Simulation summary

1. low-density amorphous structure of InGaZnO4 at 4.75 grams per cubic centimetre, O atom (bonded to 1 In, 1 Ga and 1 Zn at 1.85 to 2.07 Å), defect-free, quenched sample 4: LAK on r2SCAN geometries (remark: such values missed their lab check; a learned potential made the glass) quadrupole coupling C_Q of ¹⁷O 3.38 MHz